DFT results

## encounter complex in the gas-phase protolytic reaction of Al(C2H5)3 with N2H4 yielding Al(NH2NH)(C2H5)2 and C2H6, singlet
ωB97X-D3(BJ) results
H-C distance (bond that the reaction forms): 2.60 Å
H-C Mayer bond order (bond that the reaction forms): 0.00

## transition state of the gas-phase reaction Al(CH3CH(CH3)O)(CH3)2 + SiH(OSiH3)3 → Al(Si(OSiH3)3)(CH3CH(CH3)O)(CH3) + CH4, singlet path; second reactant: a molecular model of a hydride; surface modeled: silica
ωB97X-D3(BJ) results
remark: another of the model's groups binds in the highest saddle, which may lie too low
H-C distance (forming bond): 1.36 Å
H-C Mayer bond order (forming bond): 0.41